DFT results

Ba6PN2 [C2/m], (010) surface, 4.1 Å film; TM (remark: doubtful: it includes the strain energy of another functional's geometry); γ$_{surf}$ 0.3 J/m^2